DFT results

compound; symmetry; system; theory; surface formation energy [J/m^2]
MgZn₂O₃; P3m1; (112̄0) surface, t_film = 4.9 Å; MACE-MPA-0 (machine-learned potential); 1.11
Sr₄Bi₂O; I4/mmm; (100) surface, t_film = 10.1 Å; MACE-MPA-0+D3(BJ) (machine-learned potential); 0.80